Calculated properties

compound & symmetry & theory & computed VBM–CBM gap [eV] \\
\hline
Zr8C2O & C2/m & r²SCAN & 0.0 \\
Pb3Ti2SnO12 & P-1 & HSE06 & 2.5 \\
BiAlO3 & I4/m & HSE06 & 3.1 \\
CuReO4 & P2/c & HSE06 & 0.8 \\